Computed values

| Compound | Method | Result |
|---|---|---|
| B2 cesium bromide | optB86b-vdW | atomic volume 39 Å^3/atom |
| beta-NbPt₃ | PBE | formation energy -0.7 eV atom⁻¹ |